Simulation summary

Task: estimate the r2SCAN+rVV10 result for the reaction Si-O + NH3 → Si-NH2 + H-O of one molecule with one Si-O bond in ordinary-density a-SiO$_{2}$ constructed with a bond-switching algorithm (IS, molecule beside a single 1.63 Å bond chosen for low E$_{TS}$, 4 O around the attacked Si and 2 Si around the leaving O, whose other bond lies at 131° to this one) (remark: the glass is a bond-switching model).
Answer: distance from the attacked Si to the leaving O 1.68 Å, distance from the attacked Si to the molecule's N 2.04 Å, distance from the molecule's N to the transferred H 1.02 Å and distance from the leaving O to the transferred H 2.47 Å

Q: What does RPBE//rev-vdW-DF2 give for CH$_{2}$CHC(C)O* + O* → CHCHC(C)O* + OH* on Mo(321)?
A: The activation barrier from the separately adsorbed reactants is 1.53 eV.

Task: estimate the HSE06 result for a missing oxygen atom (VO) in cubic MgO (magnesium oxide) (Fm-3m, cubic) (lowest formation energy configuration for each q) (remark: the supercell may bias an open shell's anisotropy; not checked against measurements).
Answer: isotropic principal value of the elastic dipole (positive if it expands the crystal) (charge +1, Fermi level at the valence band top) 2.7 eV

Task: estimate the rev-vdW-DF2 result for the band of the N-H stretch of NH bonded to Al and Mo (one mode per cell) at the reacting site after the step N-H* + MoO2Cl2 → N-MoO2Cl* + HCl on (10-10) face of AlN whose topmost Al atoms each carry one NH$_{2}$ and whose topmost N atoms each carry one H (0.9 nm² supercell) (remark: the product may have lower forms).
Answer: harmonic wavenumber 3307 cm-1

Q: What does rev-vdW-DF2 give for the loss of one H atom from adsorbed SiH$_{3}$Cl to the W(110) surface, leaving SiH$_{2}$Cl* and H* (remark: it probably has a faster way to split)?
A: The Si-H distance in the transition state (breaking bond) is 1.92 Å, the magnitude of the transition state's imaginary frequency (rigid slab) is 346 cm-1, the net Bader charge on the adsorbate in the transition state is -0.74 e and the zero-point correction to the forward barrier is -0.03 eV.

Q: What does PBEsol + Boltzmann transport with a constant relaxation time give for rhombohedral Rh$_{3}$InPbS$_{2}$ (R-3m, rhombohedral) (r2SCAN-optimized geometry) (remark: the same calculation in r2SCAN missed its lab check on Hall coefficients for a constant mean free path; a component's sign depends on the scattering that is assumed; so anisotropic that a polycrystal's value can lie far from the mean)?
A: The ordinary weak-field Hall coefficient at 295 K (negative if electron-like) (field along a) is 33.8 ×10⁻¹⁰ m³/C, the ordinary weak-field Hall coefficient at 295 K (negative if electron-like) (field along c) is 11.3 ×10⁻¹⁰ m³/C and the ordinary weak-field Hall coefficient at 295 K (negative if electron-like) (averaged over directions) is 26.3 ×10⁻¹⁰ m³/C.

Q: What does ωB97M-V//ωB97X-D3(BJ) give for the gas-phase dissociative electron attachment e⁻ + TaCl3(OiPr) → TaCl2(OiPr) + Cl⁻ (remark: not checked against measurements; spin-contaminated)?
A: The thermochemical threshold energy at 0 K is 0.65 eV.

Task: estimate the ωB97X-D3(BJ) result for gaseous ScF3⁻ (doublet, anion of: scandium trifluoride).
Answer: Hirshfeld charge on the Sc atom 0.19 e, Hirshfeld charge on each F atom -0.40 e, Hirshfeld spin population on the Sc atom 0.97 and Hirshfeld spin population on each F atom 0.01

Task: estimate the a collision-limit estimate on ωB97M(2)//PBE0-D3(BJ) result for the gas-phase reaction W(OH)5 → W(OH)4 + OH (remark: not checked against measurements).
Answer: log10 of an upper bound on the high-pressure rate constant in s⁻¹ (200 °C) -25.9, log10 of an upper bound on the high-pressure rate constant in s⁻¹ (300 °C) -18.3 and log10 of an upper bound on the high-pressure rate constant in s⁻¹ (400 °C) -12.9

Q: What does ωB97M-V//ωB97X-D3(BJ) give for the gas-phase dissociative electron attachment e⁻ + HfCl2(NMe2) → HfCl(NMe2)⁻ + Cl (remark: not checked against measurements)?
A: The thermochemical threshold energy at 0 K is 4.61 eV.

Q: What does detailed balance with unit sticking on optB88-vdW//rev-vdW-DF2 give for BH2F adsorbed on Ru(0001) (remark: the same calculation in rev-vdW-DF2 missed its lab check on binding energies; a bond is so stretched that an adsorbate may be little more than its pieces)?
A: The log10 of the desorption rate constant in s⁻¹ (200 °C) is -5.5, the log10 of the desorption rate constant in s⁻¹ (300 °C) is -1.8 and the log10 of the desorption rate constant in s⁻¹ (400 °C) is 0.8.

Task: estimate the RPBE//r2SCAN+rVV10 result for the (100) face of cubic TaN carrying 15.6 adsorbed chlorine atoms per nm², with no adsorbates beforehand (surface unit cell of 0.77 nm²) (remark: a rebuilt layer, which a real surface needn't reach; r2SCAN+rVV10's magnetism here may be an artefact; the slab may be too thin; the starting surface has a lower form).
Answer: work function 5.68 eV and change in work function from the unmodified surface 2.74 eV

Task: estimate the LAK ΔSCF on r2SCAN geometries result for an N atom (bonded to 6 Ti at 2.08 to 2.17 Å; 3.0 Å from the defect's centre; 2.1 Å into the electrode from the electrode's outer plane) at an N vacancy (4.2 Å into the electrode from the electrode's outer plane) in a stack of O-enriched TiN(001)/monoclinic HfO$_{2}$(010)/TiN(001) heterostructure (O excess of 3.7 nm⁻²) (remark: atoms' shifts narrowly missed their lab check; one small model of the interface).
Answer: core-level N 1s binding-energy shift (relative to the same atom without the defect) 0.17 eV

Task: estimate the RPBE//rev-vdW-DF2 result for an adsorbed CH$_{3}$O layer on the Si-terminated (021) surface of C49-phase TiSi$_{2}$ (lattice constants a < c < b) (1.36 nm² surface supercell) (remark: not checked against measurements; the surface itself rearranges; may be far too high, as forms that rebuild the surface were set aside).
Answer: mean formation energy per adsorbate (12.5 per nm², against CH4(g), H2O(g) and H2(g)) 1.54 eV

Q: What does ωB97M-V//r2SCAN+rVV10 give for SiMe3(NMe2) adsorbed on Si0.5Ge0.5(100)-(2×1), with one Cl on each dimer atom (coverage 0.82 × 10¹⁴ cm⁻², molecular state) (remark: not checked against measurements; one random arrangement of the alloy)?
A: The adsorption energy (negative if bound) is -0.51 eV.

Q: What does HSE06-D3(BJ)//r2SCAN+rVV10 give for the reaction Si2H6(g) → Si2H5* + H* (dissociative adsorption) at the two atoms of one dimer (bare Si and bare Si) on otherwise H-terminated Si(001)-(2×1) (surface cell area 2.36 nm²) (remark: not checked against measurements)?
A: The adsorption energy before reaction (negative if bound) is -0.65 eV and the reaction energy (from the separated reactants to the product) is -2.69 eV.

Task: estimate the scalar-relativistic CCSD(T) result for an isolated neutral Mg–V atom pair (lowest electronic state found, head-on collision, vs. center-of-mass energy) (remark: not checked against measurements; less sure, as one determinant describes the pair poorly).
Answer: distance of closest approach (at 10 eV) 1.485 Å

Q: What does rev-vdW-DF2 give for SiBr$_{2}$N(CH$_{3}$)$_{2}$* → N(CH$_{3}$)$_{2}$* + SiBr$_{2}$* on Si-terminated NbSi$_{2}$(10-12) (remark: not checked against measurements)?
A: The reaction energy (each species adsorbed separately) is 0.09 eV.

Task: estimate the r2SCAN+rVV10 result for O$_{2}$ adsorbed on Ir(111)-(2×2)-O with 0.25 ML O in fcc hollows (coverage 0.98 × 10¹⁴ cm⁻², molecular state) (remark: not checked against measurements).
Answer: adsorption energy (negative if bound) -1.24 eV

Task: estimate the ωB97X-D3(BJ) result for the reactant complex for gas-phase oxidative addition of H$_{2}$O to Ni(CO)$_{3}$ to give NiH(OH)(CO)$_{3}$ (in the singlet electronic state).
Answer: entropy at 298 K and 1 bar relative to the separated reactants -112.9 J/(mol K) and total Hirshfeld charge on the first reactant's atoms -0.16 e

Task: estimate the PBE0-D3(BJ)/SMD//B3LYP-D4 with 12 explicit outer waters result for the complexation reaction [Al(H$_{2}$O)$_{6}$]³⁺ + C$_{7}$H$_{3}$NO$_{4}$²⁻ = [Al(C$_{7}$H$_{3}$NO$_{4}$)(H$_{2}$O)$_{3}$]⁺ + 3 H$_{2}$O in water (ligand, in any protonation state: dipicolinate) (remark: the same calculation in ωB97M-V/SMD missed its lab check; the method's mean absolute error on like measurements is 2.2 log units; a structure keeps a stray imaginary mode).
Answer: log10 of the binding constant at 25 °C 14.6

Q: What does r2SCAN on r2SCAN+rVV10 geometries give for the reaction Si-Si + HF → Si-F + H-Si of one molecule with one Si-Si bond in amorphous hydrogenated silicon-rich nitride (SiN:H) with 13 atomic percent hydrogen (simulation cell Si$_{52}$N$_{56}$H$_{16}$) (bond with the minimum transition-state energy among those sampled) (remark: barely checked against measurements; the glass is a bond-switching model; probably about 0.2 eV too low, to judge by coupled cluster on molecules)?
A: The activation barrier (from the molecule's lowest state beside the bond) is 0.94 eV.

Q: What does HSE06 + transition-state theory with a kT/h prefactor give for V_O near the a-HfO$_{2}$/a-SiO$_{2}$ interface, model 2 (1.2 Å into the amorphous SiO2 from interface 1, total charge 0, reaction: Si-Si + a free H atom → Si• + H-Si, or a bridge of H) (remark: one path at one site in one model; not checked against measurements)?
A: The log10 of the zero-point-corrected reverse rate per second (at 125 °C) is 6.8 and the log10 of the zero-point-corrected reverse rate per second (at 400 °C) is 9.5.

Task: estimate the ωB97M-V/C-PCM//B3LYP-D4 result for the cleavage of the Si–N bond of the silicon nitride cluster model Si(OH)F$_{2}$-NHSiH$_{3}$ by HF in aqueous solution (associative pathway, 3 additional explicit waters, etchant concentration 1 mol/L) (remark: this method missed its lab check; ωB97M-V's Si-N barriers are far below those from measured etch rates).
Answer: Gibbs energy barrier at 25 °C (largest rise from the reactants or any minimum reached first) 41.5 kJ/mol and log10 of the Eyring rate per bond in s⁻¹ (25 °C, 1 mol/L of etchant) 5.5

Task: estimate the r2SCAN+rVV10 result for Ni_2 on single-layer WSe$_{2}$ (lowest-energy 3D or upright configuration).
Answer: shortest Ni-Ni distance within the cluster 2.16 Å, shortest distance to a surface Se atom 2.27 Å, net Bader charge on the cluster 0.12 e, net Hirshfeld spin moment on the cluster 2.0 μB and adhesion energy against the free cluster frozen in this shape (positive if bound) 2.36 eV

Task: estimate the rev-vdW-DF2 result for an adlayer of MoCp on Si-terminated Mo3Si(110) (2.03 nm² surface supercell) (remark: not checked against measurements).
Answer: mean formation energy per adsorbate (0.5 per nm², against Mo(s), CH4(g) and H2(g)) 4.23 eV, mean formation energy per adsorbate (1.0 per nm², against Mo(s), CH4(g) and H2(g)) 4.27 eV, mean formation energy per adsorbate (1.5 per nm², against Mo(s), CH4(g) and H2(g)) 4.31 eV, mean formation energy per adsorbate (2.0 per nm², against Mo(s), CH4(g) and H2(g)) 4.30 eV, mean formation energy per adsorbate (3.0 per nm², against Mo(s), CH4(g) and H2(g)) 4.63 eV and mean formation energy per adsorbate (3.4 per nm², against Mo(s), CH4(g) and H2(g)) 4.79 eV

Task: estimate the HSE06 + one-dimensional multiphonon theory result for a silicon–vacancy defect pair (SiGa–VAs) in zinc-blende gallium arsenide (N↑ − N↓ equivalent to 1 μB at q = +1 and 0 μB at q = 0) (remark: one charge is never the lowest (negative U); from an extrapolated curve; other routes probably dominate; such values missed their lab check badly, and real capture can be far faster).
Answer: direct multiphonon capture cross-section at 300 K (electron capture at charge +1) 1.1e-21 cm², direct multiphonon capture cross-section at 450 K (electron capture at charge +1) 3.1e-20 cm², direct multiphonon capture coefficient at 300 K (electron capture at charge +1) 5.1e-14 cm³/s and activation energy of the capture cross-section near 300 K (electron capture at charge +1) 0.24 eV

Task: estimate the transition-state theory on ωB97M-V//r2SCAN+rVV10 result for the reaction [C4H12NSi]H* + Hf(NMe2)4 → [C4H12NSi]Hf(NMe2)3* + HNMe2 (Hf(NMe2)4 = tetrakis(dimethylamido)hafnium) at a full inhibitor layer of bis(dimethylamino)dimethylsilane (bound by SiMe2(NMe2)2 + 2 H* → SiC4H13N* + C2H7N; 2.0 per nm²) on amorphous WO3 with 4.1 OH per nm² (a model of tungsten's native oxide) (1.46 nm² cell, gas at 10 Pa) (remark: not checked against measurements; a structure isn't fully relaxed; from a constrained structure, not a true saddle; one patch of a glass that a learned potential made; other bonds change too; the reference layer relaxed to a lower form; with estimated vibrations).
Answer: log10 of the reverse rate constant in s⁻¹ (250 °C) -7.2 and log10 of the reaction probability per collision (250 °C) -17.1

Task: estimate the CCSD(T)//ωB97X-D3(BJ) result for the gas-phase dissociation AlCl3(NCMe) → AlCl2(NCMe) + Cl (NCMe: acetonitrile) (remark: not checked against measurements).
Answer: bond dissociation energy at 0 K 5.34 eV

Task: estimate the HISS result for Si_C near the interface of SiO$_{2}$ with the polar (0001) and (000-1) faces of 4H-SiC (3.0 Å from interface 2 toward the 4H-SiC bulk, C face (000-1) of 4H-SiC in contact with SiO$_{2}$, Si-coordinated site, CN = 4) (remark: one site in one model; a metastable level in HSE06; the same calculation in HSE06 missed its lab check).
Answer: transition level above valence band of 4H-SiC (-1/-2) 3.42 eV

Task: estimate the r2SCAN+rVV10 result for a shorted capacitor of wurtzite Al0.67Sc0.33N (0001) between Mo(110) electrodes (8 cation planes thick, ordered alloy with zigzag chains of the rarer cation, bcc Mo strained to fit the film, abrupt single-domain model, with 2/3 N added for each outermost cation at its top interface, polarized toward the top interface, at the interface that the polarization points away from) (remark: not checked against measurements).
Answer: distance from the film's outermost cations to the electrode's first plane 2.55 Å, buckling of the electrode's first plane 0.29 Å, Bader charge of the nearer half of the electrode 3.42 e/nm², mean Bader charge of the film's outermost N -2.01 e and greatest height of the film's N beyond its outermost cations 0.87 Å

Q: What does PBEsol ΔSCF on r2SCAN geometries give for a fluorine–fluorine defect pair (F$_{i}$–F$_{i}$) in monoclinic InGaZnO$_{4}$ (IGZO) (P2/m, monoclinic) (Ga and Zn ordered in rows, charge -2, on the O site with 2 Ga at 1.90 Å and 2 Zn at 1.99 to 2.34 Å, atom: F with 2 Ga at 1.91 to 1.96 Å, 1 Zn at 2.23 Å and 3 O at 2.41 to 2.46 Å, part of the defect) (remark: such values missed their lab check, which had only other elements)?
A: The core-level F 1s binding-energy shift (relative to F on O's site at charge +1) is -1.70 eV.